a shorted capacitor of wurtzite Al0.67Sc0.33N (0001) between Pt(111) electrodes, 8 cation planes thick, ordered alloy with zigzag chains of the rarer cation, fcc Pt strained to fit the film, abrupt single-domain model, with Ti in place of the metal of the electrode's first plane at its top interface, polarized toward the top interface, at the interface that the polarization points toward by r2SCAN+rVV10 (remark: not checked against measurements; an electrode reconstructed) -> areal density of contacts from the film's Sc to the electrode's Ti 25.3 per nm², shortest length of contacts from the film's Sc to the electrode's Ti 2.81 Å, mean length of contacts from the film's Sc to the electrode's Ti 3.49 Å